Computed values

compound & space group & system & method & remark & result \\
\hline
the Y vacancy on Al/Y-terminated C15 Al2Y(111) & - & ideal cut, lowest-energy termination & RPBE & the same calculation in r2SCAN missed its lab check on pure metals' adatoms; uses lower magnetic states in which it wasn't relaxed; this ideal face wouldn't be stable in equilibrium & migration barrier 0.69 eV; activation energy for diffusion (formation + migration), stoichiometric crystal at 300 °C 0.87 eV \\
LuAl$_3$ & Pm-3m & V$_{\mathrm{Al}}$ defect & PBEsol & the same calculation in r2SCAN missed its lab check on diffusion in compounds & migration barrier 0.90 eV; activation energy for diffusion (formation + migration), stoichiometric crystal at 300 °C 2.26 eV \\
AlRu & Pm-3m & silicon diffusing by the vacancy mechanism, Al-site substitutional–vacancy pair, vacancy also on the Al site & RPBE on r²SCAN geometries & not checked against measurements; a structure wasn't relaxed in its final electronic state; an upper bound; activation energies built on it missed their lab check & E$_m$ (3D) 2.85 eV; peak energy of the highest impurity–vacancy exchange step, measured from the most strongly bound impurity–vacancy pair 2.48 eV \\
Ti monovacancy on the Si termination of C54-type TiSi$_2$(111) & - & ideal cut, with a the shortest axis and c the longest & PBEsol & the same calculation in r2SCAN missed its lab check on pure metals' adatoms; a lower path may exist; another, rearranged cut of this plane is lower & migration barrier parallel to [-110] 2.84 eV; effective diffusion barrier along [-110], formation energy plus migration barrier, stoichiometric crystal at 300 °C 3.91 eV; migration energy perpendicular to [-110] 2.99 eV; effective diffusion barrier across [-110], formation energy plus migration barrier, stoichiometric crystal at 300 °C 4.06 eV \\